DFT results

* monoclinic ZrO2 in P21/c, Si on Zr's site next to Si on Zr's site, charge +1, spin 1/2, about C1 symmetry, nucleus: Zr with 7 O at 2.05 to 2.26 Å, 2.21 Å from the atom with the most spin: DD-PBE0 on HSE06 geometries ⁹¹Zr nuclear quadrupole coupling constant (NQCC) -42.7 MHz, net unpaired spin inside the atomic Voronoi polyhedron -0.012 electrons